A lanthanum-for-silicon substitution (LaSi) in 3C-SiC (F-43m) (-1 charge state, excluding phonon scattering by free carriers) was studied in PBEsol (partly with r²SCAN force constants) + T-matrix and Boltzmann transport (remark: the same calculation in r2SCAN missed its lab check on dopants that give free carriers; the defect's scattering is probably a little low; may not be converged in the phonon mesh; from a small supercell, whose images affect the defect strongly), where its phononic thermal conductivity at 300 K with 1 × 10¹⁷ defects per cubic centimeter equals 479 W/mK, its k_L (300 K, defect conc. 1e18 cm⁻³) equals 455 W/mK, its phonon contribution to the thermal conductivity at 300 K with 1 × 10¹⁹ defects per cm³ equals 352 W/mK and its κ_L at 300 K with 1 × 10²⁰ defects/cm³ equals 158 W/mK.